Crystal & Case & Theory & Remark & log10 of the net rate per site in s⁻¹ at 150 °C, ignoring competing reactions & log10 of the net rate per site in s⁻¹ at 250 °C, ignoring competing reactions & log10 of the net rate per site in s⁻¹ at 350 °C, ignoring competing reactions \\
\hline
a-HfO₂ (6.7 OH/nm²) & reaction [C6H5O3P]H* + HfCl4 → [C6H5O3P]HfCl3* + HCl at a full inhibitor layer of phenylphosphonic acid (bound by PhPO3H2 + OH* → PC6H5O3* + H* + H2O; 3.3 per nm²), less one molecule per cell,, in-plane cell area 1.19 nm², pressure of the gas 10 Pa & transition-state theory on r²SCAN+rVV10 & not checked against measurements; one patch of a glass that a learned potential made; with estimated vibrations & 4.1 & 4.1 & 4.1 \\